DFT results

When ordered Zn0.375Hg0.625Se0.5Te0.5 (#8) (ordered P1 structure with 50% unlike-atom pairs) is calculated with Stillinger-Weber (force field), the relative energy taking the Cm atomic ordering with 58% unlike-species pairs as zero is 2.539 meV per atom.
When Ta4Se3S5 (Cm) (Cm order with 50% unlike pairs) is calculated with HISS+SOC (remark: doubtful: it includes the strain energy of another functional's geometry), the relative energy taking the Cm atomic ordering with 58% unlike-species pairs as zero is 1.072 meV per atom.
We ran vdW-DF-cx on ordered Hg0.5Zn0.5Se (#6) (remark: doubtful: it includes the strain energy of another functional's geometry) and found that its relative energy taking the Cm atomic ordering with 58% unlike-species pairs as zero is 4.731 meV per atom.